First-principles data

Formula  System  Theory  Remark  Result
Si vacancy near the interface of HfO2/SiO2 on Si0.75Ge0.25(001) strained to Si  1.7 Å into the Si0.75Ge0.25 from interface 1, the upper (001) face of Si0.75Ge0.25 against SiO2, at a site bonded to 1 Ge + 3 Si  TASK  one site in one model; a metastable level in HSE06; a nearby site is lower; a lower state of another sort isn't counted; includes a wider rearrangement of the stack; not converged with the cell's size; the same calculation in HSE06 missed its lab check  defect transition level (-1/-2) above EV of Si0.75Ge0.25 0.82 eV
amorphous In-Ga-Zn oxide (In:Ga:Zn = 2:1:2)  In atom (bonded to 6 O; 3.45 Å from the defect) at interstitial H (charge -1; as a hydroxyl; nearest metals Zn at 2.3 Å, Zn at 2.4 Å, In at 2.5 Å, In at 2.7 Å and In at 3.3 Å)  LAK on r²SCAN geometries  such values missed their lab check, which had only other elements; a learned potential made the glass; metals trap two of the electrons, and in HSE06 such forms are almost never as stable as charge +1; includes a lasting rearrangement of the glass  C_Q(¹¹⁵In) -230 MHz
gas-phase ion-pair formation e⁻ + TaCl4(OiPr) → TaCl4⁻ + OiPr⁺ (rearranged) + e⁻  -  B2GP-PLYP-D3(BJ)//ωB97X-D3(BJ)  not checked against measurements; a ground state's spin is unsure  0 K thermochemical threshold energy 8.29 eV
an N dangling bond (backed by three Ga) near the interface of Al2SiO5 on GaN(0001)  1.1 Å into the GaN from interface 2, the N face, (000-1), of GaN against Al2SiO5, total charge 0, reaction: N• + H2 → N-H + H  HSE06  one path at one site in one model; the start was held apart, and is no minimum; the released atom ends up bonded, not free; a doubtful saddle; no saddle lies above both ends; not checked against measurements  Ea (forward) 0.00 eV
substitutional N at a lattice site 0.7 Å below the stepped Rh(211) surface  off-site relaxation of N  r²SCAN+rVV10 on rescaled rev-vdW-DF2 geometries  the same calculation in rev-vdW-DF2 missed its lab check on pure metals; the slab may have a lower magnetic state; metastable, as a structure with a displaced host atom lies over 1 eV lower  substitutional impurity formation energy (μ_N set by gaseous NH3 minus 3/2 H2, μ_Rh by bulk solid Rh) 2.26 eV; segregation energy relative to the equivalent site 4.5 Å below the surface (negative if this site is favored) -1.43 eV
OH-terminated α-cristobalite SiO2(101) (4.9 single Si-OH per nm²) after uptake of 1.2 HF per nm²  surface area of 1.63 nm² per cell  r²SCAN+rVV10  from a provisional projection  mean ICOHP per F-Si bond, added F with 1 Si neighbors -8.84 eV; mean ICOBI per F–Si bond, added F with 1 Si neighbours 0.65
fragmentation of a free PO molecule into P⁺ + O⁻ by inelastic electron scattering  -  PBE0-D3(BJ)//ωB97X-D3(BJ)  not checked against measurements  0 K thermochemical threshold energy 15.10 eV
gas-phase reaction Ti(OiPr)4 + H2 → TiH(OiPr)3 + iPrOH  -  transition-state theory on ωB97M-V//PBE0-D3(BJ)  not checked against measurements  log10 k_eff (s⁻¹) per molecule at 100 Pa co-reactant pressure and 200 °C -12.1; log10 k_eff (s⁻¹) per molecule at 100 Pa co-reactant pressure and 300 °C -9.3; log10 k_eff (s⁻¹) per molecule at 100 Pa co-reactant pressure and 400 °C -7.3